DFT results

* Ho2Ni3Ga5 [Cmc21]: r2SCAN atomic volume 16.0 A^3/atom